First-principles data

Formula	Space group	Functional	Result
Au1 Rb1 S3 Si1	C2/m	hybrid DFT (HSE06)	theoretical min. direct gap 3.04 eV; bandgap calculated with spin–orbit coupling (SOC) 2.62 eV; theoretical minimum direct band gap with spin-orbit coupling 2.95 eV
plumboselite (Pb₃O₂(SeO₃))	-	r2SCAN+rVV10	ratio of bulk to shear moduli (K/G) 1.90; longitudinal sound velocity 2.88 km/s; transverse acoustic velocity 1.60 km/s; average acoustic velocity 1.79 km/s; TD 204 K; κ_min 0.50 W/(m K)
YAu2Al	R-3m	DFT (r2SCAN)	CIE 1976 lightness 81; CIE a* 5; b* coordinate in CIELAB colour space 27; chroma in the CIE L*a*b* colour space 28
F6 Fr2 K1 La1	Fm3̄m	DFT (r2SCAN)	V/N 23.2 A^3/atom